DFT results

## ordered AlP₀.₄As₀.₆ [R3m]
SevenNet-0 (machine-learned potential) results
E_f: -0.55 eV/atom

## As1 Li2 O6 Ta1 [R3]
PW91 results
remark: doubtful: it includes the strain energy of another functional's geometry
E_f: -2.09 eV/atom

## Ni4N [P-43m]
WC results
remark: doubtful: it includes the strain energy of another functional's geometry
E_f: 0.14 eV/atom

## Pb3 S4 Zn1 [R3̄m]
MACE-MPA-0 (machine-learned potential) results
E_f: -0.48 eV/atom

## As1 Au1 Cs2 I6 [P4/mmm]
MACE-MPA-0 (machine-learned potential) results
E_f: -0.86 eV/atom

## In2GaSb3 [I-4m2]
PBEsol+D3 results
remark: doubtful: it includes the strain energy of another functional's geometry
E_f: -0.08 eV/atom

## Cd1 Pb1 Se1 Te1 [R3m]
PBEsol results
E_f: -0.40 eV/atom

## ordered Na₀.₅K₀.₅Ta₀.₅Nb₀.₅O₃ [R3]
LDA results
E_f: -2.90 eV/atom

## S3 Se1 Ta1 W1 [P3m1]
optB88-vdW results
E_f: -1.05 eV/atom

## Mn5Pt2Pd3 [P2/m]
SevenNet-0 (machine-learned potential) results
E_f: -0.26 eV/atom

## Ge1 Mn1 Ru2 [Fm3̄m]
PET-OMat-S (machine-learned potential) results
E_f: -0.26 eV/atom

## ordered Cd₀.₅Hg₀.₅S₀.₅Se₀.₅ [P3m1]
MACE-MPA-0 (machine-learned potential) results
E_f: -0.39 eV/atom

## α-NaS
revPBE results
remark: doubtful: it includes the strain energy of another functional's geometry
E_f: -0.80 eV/atom
expt.: formation enthalpy -397.06 kJ/mol for Na2S2 (β, single crystal, 298.15 K)

## Se4 V1 W1 [P6̄m2]
vdW-DF2 results
remark: doubtful: it includes the strain energy of another functional's geometry
E_f: -0.42 eV/atom

## InGaNSb [P3m1]
PET-OMAD-S (machine-learned potential) results
E_f: -0.02 eV/atom

## ordered Mg₀.₅Zn₀.₅SiSb₂ [I4̄]
PBEsol results
E_f: 0.04 eV/atom

## Al1 B1 K2 O6 Zr1 [R3m]
MACE-MPA-0 (machine-learned potential) results
E_f: -2.69 eV/atom

## C2 Hf1 N4 Nb1 Ta4 [P3m1]
rSCAN results
remark: doubtful: it includes the strain energy of another functional's geometry
E_f: -1.02 eV/atom

## Ge1 Hf1 O4 [Pmmn]
PBEsol results
E_f: -2.49 eV/atom

## Al1 O6 Sn2 Ta1 [P4/mmm]
rSCAN results
E_f: -2.35 eV/atom

## Au5 Li3 [P3m1]
WC results
remark: doubtful: it includes the strain energy of another functional's geometry
E_f: -0.20 eV/atom

## Au1 Bi1 S2 [P3m1]
PBE+D3(BJ) results
E_f: -0.01 eV/atom

## ordered Zr₀.₅Ti₀.₅S₂ [P4̄m2]
PBE results
E_f: -1.12 eV/atom

## C2 Ge2 Pb1 Si3 [P3m1]
r2SCAN+rVV10 results
remark: doubtful: it includes the strain energy of another functional's geometry
E_f: 0.24 eV/atom

## Co3Cu4Pt [P3m1]
SevenNet-0 (machine-learned potential) results
E_f: 0.06 eV/atom

## B4 V1 Y1 [Pbam]
PBE results
E_f: -0.71 eV/atom

## In2PSb [P4/mmm]
PBE results
E_f: 0.09 eV/atom

## cubic BaSnO₃, starting from the Amm2 structure
PBEsol results
E_f: -2.31 eV/atom

## Ge1 O7 Si1 Y2 [Pm]
MACE-MPA-0 (machine-learned potential) results
E_f: -3.06 eV/atom

## B6 Co21 Pt2 [Fm3̄m]
PBE results
E_f: -0.16 eV/atom

## Co2 O8 P2 Pd1 [P2₁/c]
PBE+U results
E_f: -1.97 eV/atom

## Mn1 Pd1 Sb1 [I4̄m2]
PBE results
remark: not the ground state
E_f: -0.22 eV/atom